First-principles data

Crystal, Symmetry, System, Method, Result
Ta2CrSe4Te2, "P3m1, no. 156", "substitutional Bi impurity at the Ta site (Bi_{Ta}) (site 1 of 2), substitution level 1/8", PBEsol+DMFT, highest long-lived on-site d-electron moment in the paramagnetic (PM) phase 2.428 μ_B; max. d-shell μ_inst 2.969 μ_B
Fe6Ga2B, "P31m, no. 157", -, PBEsol+DMFT, highest long-lived on-site d-electron moment in the paramagnetic (PM) phase 1.858 μ_B; max. d-shell μ_inst 2.351 μ_B
Ta4Cr3C7, "R3, no. 146", "substitutional F impurity at the C site (F_{C}) (site 3 of 3), x_F = 14.3%", PBEsol+DMFT, highest long-lived on-site d-electron moment in the paramagnetic (PM) phase 1.138 μ_B; max. d-shell μ_inst 2.250 μ_B
HfTiZr4Ga4, "P4/m, no. 83", -, PBEsol+DMFT, highest long-lived on-site d-electron moment in the paramagnetic (PM) phase 0.755 μ_B; max. d-shell μ_inst 1.737 μ_B; quasiparticle mass enhancement 1.236